cubic rocksalt (B1) AlN with gallium and yttrium substituting 4.17% and 4.17% of the cations, respectively, no applied stress, one SQS realization with cell contents Al44Ga2Y2N48 | r2SCAN+rVV10 | mean q_B(Al): 2.54 e | mean q_B(Y): 1.97 e | mean q_B(Ga): 1.77 e | mean q_B(N): -2.48 e
the reaction Hf(CH3)(Cp)* → Hf(CH3)* + (Cp)* on Hf/N-terminated HfN(100) | RPBE//rev-vdW-DF2 (remark: DFT didn't follow the whole path) | barrier height from the adsorbed reactant to the transition state: 1.90 eV
hydroxylated monoclinic ZrO2(-111) surface (4.5 bridging OH/nm²), C atom (in C11H19O2; bonded to 3 H and C; one of 6 alike) of reacted 2,2,6,6-tetramethyl-3,5-heptanedione (enol) (split into C11H19O2 (on Zr) and H (on O)), at a coverage of 0.56/nm² | HSE06 ΔSCF on r2SCAN+rVV10 geometries (remark: its lab check passed, but had no case like this; other products may be lower) | binding energy E_b of the carbon 1s level with respect to the vacuum level of the surface without adsorbates (calibrated to one measured line): 289.58 eV
an O dangling bond (backed by two Al) with F in place of the O near the interface of amorphous Al2O3 on monolayer WSe2, 1.3 Å into the amorphous Al2O3 from interface 1 | r2SCAN+rVV10 (remark: one site in one model; shallow levels aren't counted) | equilibrium defect charge for any Fermi-level position within the band gap of monolayer WSe2: 0.00 e
reaction SiH2Cl2* → SiH2Cl* + Cl* on Si-terminated PtSi(011) (axes b < a < c) precovered with 6.3 Cl per nm², surface cell area 1.58 nm² | harmonic transition-state theory on r2SCAN+rVV10//rev-vdW-DF2 (remark: the same calculation in rev-vdW-DF2 missed its lab check on clean surfaces' barriers; the barrier may be too high, as the path starts above the reactants' lowest state; the surface itself rearranges; the layer rearranges into a higher form than its reference, and a lower one may exist) | log10 of the unblocked reaction probability per gas-surface encounter at 300 °C (no blocking by the layer): -22.5
elementary step SiHF2* + * → SiF2* + H* on Ir(100) | RPBE//rev-vdW-DF2 (remark: the saddle is mainly another motion than the bond's breaking) | barrier height from the adsorbed reactant to the transition state: 0.01 eV
CHCCHCH(O)CC* on Rh(100) | r2SCAN+rVV10//rev-vdW-DF2 (remark: the same calculation in rev-vdW-DF2 missed its lab check) | energy of formation from CH4(g), H2O(g) and H2(g): 7.05 eV
amorphous ZrF4, reaction Zr(NH3)* + 4 F* → Zr vacancy + ZrF4(NH3)(g) at a top Zr atom (originally bonded to 6 F), 1.39 nm² surface cell | RPBE//r2SCAN+rVV10 (remark: not checked against measurements; one site of one small amorphous model) | E_des(etch product): 1.46 eV
amorphous oxide of Ga and Zn in the atomic ratio 2:1, Ga atom (bonded to 4 O; 2.95 Å from the defect) at an O vacancy holding two H (charge +2; as one H on metal and a hydroxyl; the missing O was bonded to 2 Ga and 1 Zn; nearest metals Zn at 1.7 Å, Ga at 1.8 Å, Ga at 3.1 Å, Ga at 3.3 Å and Ga at 3.3 Å) | r²SCAN (remark: not checked against measurements; a learned potential made the glass; includes a lasting rearrangement of the glass; without the cell's charged background, about 0.2 eV higher per unit of positive charge; with the core hole its sign may differ) | Ga 1s XPS binding energy shift (initial-state approximation) referenced to the mean of all Ga sites in the defect-free film: 0.06 eV | Ga 1s binding energy shift in the initial-state approximation, relative to the same atom without the defect: -0.09 eV
oxygen interstitial near the heterointerface of an amorphous Al2O3 film on amorphous In3GaZn2O8, depth 7.3 Å in a-In3GaZn2O8 from interface 2, q = +2: 1 In, 1 O and 1 Zn neighbours, q = -2: 2 In and 2 Zn neighbours | HSE06 (remark: one site in one model; not converged with the cell's size; this method missed its lab check) | ε(+2/0) − E_VBM, a-In3GaZn2O8: 1.07 eV | (+2/0) charge transition level below the CBM of amorphous In3GaZn2O8: 1.20 eV | ε(+2/0) − E_VBM, a-Al2O3: 1.52 eV | (+2/0) charge transition level below the CBM of amorphous Al2O3: 3.91 eV
HfO2 (Pca21), N on O's site next to Sc on Hf's site, in its lowest form at each charge | HSE06 (remark: its two charges lie on unlike sites or axes; not checked against measurements) | double donor level (+/2+) above E_v: 1.95 eV | pressure coefficient of the (+2/+1) charge transition level with respect to the valence band edge: 5 meV/GPa | pressure derivative of the (+2/+1) level depth below the conduction-band minimum: 4 meV/GPa
Cl-terminated Ge(111) (one Cl per top Ge) with 0.8 O per nm² adsorbed, reaction H2O(g) → O(surface) + H2(g), 1.25 nm² surface cell | r2SCAN+rVV10 (remark: this method missed its lab check on metals; a rebuilt layer, which a real surface needn't reach) | mean energy of reaction for building up this coverage from zero: 0.91 eV
alpha-quartz GeO2 (P3121), F on O's site next to interstitial H, charge 0 | r²SCAN (remark: such values missed their lab check) | initial-state chemical shift of the germanium 2p binding energy for one atom 1.9 Å from the centre of the defect, referenced to the perfect lattice: -0.41 eV | initial-state chemical shift of the germanium 2p binding energy for one atom 2.0 Å from the centre of the defect, referenced to the perfect lattice: 0.25 eV | initial-state chemical shift of the oxygen 1s binding energy for one atom 2.7 Å from the centre of the defect, referenced to the perfect lattice: 0.21 eV | mean O 1s BE shift vs. defect-free bulk in the initial-state approximation (2 atoms 2.8 Å from the defect centre, lower-valued of 2 groups at this distance): -0.20 eV | initial-state O 1s core-level shift (CLS, binding-energy scale) from pristine bulk for one atom in the shell 2.8 Å from the defect center, higher in value of the shell's 2 site classes: 0.18 eV | initial-state chemical shift of the oxygen 1s binding energy for one atom 3.0 Å from the centre of the defect, referenced to the perfect lattice: 0.10 eV
Q³ α-cristobalite SiO2(101) surface (4.9 SiOH nm⁻²), band of the antisymmetric C-H stretch of CH3 bonded to Si (6 modes per cell) at the reacting site before the step O-SiMe3* + GaMe3 → O-GaMe2* + SiMe4 (earlier: SiMe3(NMe2) binds at O-H and loses NMe2 as HNMe2), cell area 1.6 nm² | PBEsol (remark: not checked against measurements; rough, from few k-points) | integrated IR absorption intensity per cell, summed over both in-plane polarisations: 15 km/mol
gas-phase dissociative electron attachment e⁻ + Sb(SiMe3)Cl2 → SbCl2 + SiMe3⁻ | PBE0-D3(BJ)//ωB97X-D3(BJ) (remark: not checked against measurements) | thermochemical threshold E_th(0 K): 1.81 eV
amorphous oxide of In and Zn in the atomic ratio 2:1, O atom (bonded to 4 In; 2.90 Å from the defect) at an O vacancy holding two H (charge 0; as two H on metals; the missing O was bonded to 2 In and 2 Zn; nearest metals Zn at 2.1 Å, In at 2.3 Å, In at 2.5 Å, In at 3.0 Å and Zn at 3.3 Å) | r²SCAN (remark: not checked against measurements; a learned potential made the glass; includes a lasting rearrangement of the glass; with the core hole its sign may differ) | O 1s XPS binding energy shift (initial-state approximation) referenced to the mean of all O sites in the defect-free film: 0.04 eV | O 1s binding energy shift in the initial-state approximation, relative to the same atom without the defect: 0.25 eV
β-Si3N4(0001) with 6.0 NH2 and 6.0 NH per nm², reaction N-H* + Ti(C5Me5)(OMe)3 → N-Ti(C5Me5)(OMe)2* + MeOH (first ligand exchange), 1.50 nm² cell | HSE06-D3(BJ)//r2SCAN+rVV10 | calculated electronic gap of the thin slab model with its surface states prior to the reaction step: 4.14 eV | energy of the slab's highest occupied state with respect to vacuum prior to reaction: -4.86 eV | energy of the slab's lowest unoccupied state relative to the vacuum level before reaction: -0.73 eV | calculated transition-state bandgap of the thin slab with surface states included: 3.19 eV | calculated band gap of the thin slab after the reaction step (surface states included, any gas-phase product removed): 3.61 eV | top of the slab's occupied states referenced to vacuum after the step once any gaseous product has left: -4.58 eV
reaction Ti(N(CH3)2)3(Cp)* → Ti(N(CH3)2)2(Cp)* + N(CH3)2* on Si/Ti-terminated C54-TiSi2(131) (axes a < b < c) | harmonic transition-state theory on optB88-vdW//rev-vdW-DF2 (remark: the same calculation in rev-vdW-DF2 missed its lab check on barriers) | log10 of the reverse rate coefficient in s⁻¹ per surface site at 300 °C, for unit coverages of the reacting species: -12.7 | log10 γ at 300 °C, γ = reaction probability per gas-surface collision: 0.0
silicon (100)-(2×1) surface, dimer dangling bonds each saturated by one H, reaction Si-H* + Cu(hfac)2 → Si-Cu(hfac)* + Hhfac (ligand exchange on a hydrogen-ended surface), 1.18 nm² surface cell | r2SCAN+rVV10 (remark: crowded by its periodic images) | zero-point correction to E_a from the adsorbed state: -0.10 eV | zero-point energy correction to the transition-state energy relative to the separated reactants: -0.10 eV
clean Ru(0001), band of the antisymmetric C-H stretch of CH3 bonded to three Ru (6 modes per cell) at the reacting site after the step AlMe2* → AlMe* + Me* (earlier: AlMe3 monomer dissociates at its bond to Me), cell area 1.0 nm² | r2SCAN+rVV10 (remark: such values missed their lab check in r2SCAN+rVV10; one Me had left the Al atom beforehand, which the equation doesn't show; the product may have lower forms) | ω_harm (lowest mode of the band): 2826 cm-1 | highest harmonic normal-mode frequency within the band: 2866 cm-1
combined H3PO4 and H3O⁺ cleavage of the Si-O bond of Si(CH3)3-OSi(OH)3, a cluster model of a silylated oxide or low-k film, in water, microsolvated by 3 additional H2O, c(preassociated etchant) = 1 mol/L, direct path without an adduct | ωB97M-V/C-PCM//B3LYP-D4 (remark: this method missed its lab check) | ΔG‡(25 °C, largest rise from reactants or any earlier minimum): 109.0 kJ mol⁻¹ | decadic logarithm of the Eyring–Polanyi rate per bond in s⁻¹ at 25 °C with the pre-formed etchant complex at 1 mol dm⁻³: -6.3
gaseous Fe(CO)3(thf), name: tricarbonyl(tetrahydrofuran)iron | B2GP-PLYP-D3(BJ)//ωB97X-D3(BJ) (remark: not checked against measurements; spin-contaminated) | IE_v: 6.61 eV | vertical electron affinity: -0.16 eV | adiabatic electron affinity (AEA): 0.43 eV | vertical photodetachment energy of the anion: 0.87 eV
amorphous In-Ga-Zn oxide (In:Ga:Zn = 1:1:4), O atom (bonded to 2 In and 2 Zn; 3.31 Å from the defect) at an O vacancy (charge +2; the missing O was bonded to 2 In and 2 Zn; nearest metals Zn at 2.2 Å, Zn at 2.2 Å, Ga at 2.7 Å, In at 2.8 Å and In at 2.9 Å) | r²SCAN (remark: not checked against measurements; a learned potential made the glass; without the cell's charged background, about 0.2 eV higher per unit of positive charge; with the core hole its sign may differ) | O 1s XPS binding energy shift (initial-state approximation) referenced to the mean of all O sites in the defect-free film: -0.17 eV | O 1s binding energy shift in the initial-state approximation, relative to the same atom without the defect: -0.17 eV
clean (110) facet of rutile-structured TiO2, ligand transfer O* + BBr3 → O-BBr2* + Br*, which hands Br to a top Ti atom (originally bonded to 5 O), 1.15 nm² surface cell | r2SCAN+rVV10 (remark: sensitive to the slab's thickness) | q_Bader(Ti, reacting atom) at the TS: 2.33 e | q_Bader(O, reacting atom) at the TS: -1.11 e | q_Bader(B, reacting atom) at the TS: 1.70 e | q_Bader(Br, reacting atom) at the TS: -0.55 e